Computed values

We ran PBEsol+DMFT at 600 K, paramagnetic on MgCrO3 (P-1) (double counting: following, kelvin: 600) and found that its gap of the paramagnet by DMFT is 0.0 eV, its mass enhancement by DMFT is 4.7, its electronic heat capacity coefficient γ by DMFT, per formula unit is 41.7 mJ/(mol K²), its paramagnet's largest lasting local moment along one axis by DMFT is 2.0 μB and its largest instantaneous local moment along one axis by DMFT is 2.32 μB.